Calculated properties

| crystal | symmetry | system | theory | remark | result |
|---|---|---|---|---|---|
| AlOs | #221 | aluminum self-interstitial | RPBE | the same calculation in r2SCAN missed its lab check on diffusion in compounds; a lower path may exist; uses lower magnetic states in which it wasn't relaxed | migration barrier 0.30 eV; activation energy of diffusion, formation plus migration (stoichiometric crystal at 300 °C) 5.81 eV |
| NiSi | Pnma | Mo migration by the interstitial mechanism, axes b < a < c | DFT-r2SCAN | not checked against measurements | migration barrier (along [010]) 3.08 eV; migration barrier (within the (001) plane) 3.17 eV; upper bound on the migration barrier (in all three dimensions) 3.50 eV; solution energy at the highest saddle (against bulk Mo) 5.20 eV; energy of the true interstitial above the lowest form, where it takes a host atom's site 2.25 eV; migration barrier as a true interstitial, never resting on a host atom's site 1.12 eV |
| calcium monosilicide | #63 | V_CaV_Si | RPBE | the same calculation in r2SCAN missed its lab check on diffusion in compounds; uses lower magnetic states in which it wasn't relaxed | migration barrier (along c) 1.19 eV; activation energy of diffusion, formation plus migration (along c, stoichiometric crystal at 300 °C) 3.07 eV |
| diffusion of the Al self-interstitial along the coincidence interface of Al3Sc(111) with N-terminated TiN(111) | - | matched at 1:4 surface cells, rotated by 0°, TiN strained by -3.4% and -3.4% | RPBE | the same calculation in r2SCAN missed its lab check; an idealized interface | migration barrier (along [10-1]) 0.12 eV; migration barrier (along [-12-1]) 0.12 eV; migration barrier in the easiest direction minus the bulk's 0.06 eV; migration barrier in the easiest direction minus the bulk's, plus the segregation energy -0.50 eV |